| Compound | System | Functional | Remark | Result |
|---|---|---|---|---|
| slab model of the orthorhombic Pca21 ZrO2 (010) surface (free-standing, 6 cation layers) | polar axis along c, 2 O replaced by NH on each surface per 27 Å² cell | LDA on r2SCAN+rVV10 geometries | not checked against measurements; sensitive to the arrangement of H | magnitude of the vacuum-level step across the film 0.00 eV |
| slab model of the orthorhombic Pca21 Hf0.5Zr0.5O2 (010) surface (free-standing, 4 cation layers) | polar c axis, layer-by-layer Hf/Zr ordering, 2 adsorbed H2O per face per 27 Å² surface unit cell | r2SCAN+rVV10 | not checked against measurements; sensitive to the arrangement of H | magnitude of the vacuum-level step across the film 0.00 eV; change in ionization potential relative to the bare film (from the bulk VBM, averaged over both surfaces) -0.71 eV |
| freestanding (001)-oriented tetragonal HfO2 (P42/nmc) thin film with a thickness of 2 cation layers | top and bottom surfaces each with 2 H2O added per 25 Å², Miller indices of the 3.6 × 3.6 × 5.2 Å cell | HSE06 on r2SCAN+rVV10 geometries | not checked against measurements; the film left that phase as it relaxed, and what it became depends on the search; sensitive to the arrangement of H | magnitude of the vacuum-level step across the film 0.01 eV |